Task: estimate the PBEsol on r2SCAN+rVV10 geometries result for perovskite BaTiO3 with 1 Y for Ti and 1 interstitial H in 8 formula units (lowest arrangement found, stress-free, space group P1, pseudocubic axes a ≤ b ≤ c) (remark: not checked against measurements).
Answer: site-averaged aa component of the H Born effective charge tensor 0.41 e, average Born dynamical charge of H along b 0.94 e and average Born effective charge of H along the c axis 0.39 e